compound  symmetry  case  functional  result
Co3Ni3Cu4  P3m1  iridium at the cobalt position (Ir_Co) (next to 9 Co and 3 Cu), 11.1% Ir-doped  r²SCAN+rVV10  mean density of states in a window of roughly ±0.4 eV centred on E_F 0.714 states/eV per atom; degree of spin polarisation around E_F -52.05 %; cell spin magnetic moment 20.73 Bohr magnetons; largest local spin magnetic moment μ_spin 2.007 Bohr magnetons
YCo4Ni8  C2/m  -  DFT (PBEsol)  mean density of states in a window of roughly ±0.4 eV centred on E_F 1.410 states/eV per atom; degree of spin polarisation around E_F -62.28 %; largest local spin magnetic moment μ_spin 1.587 Bohr magnetons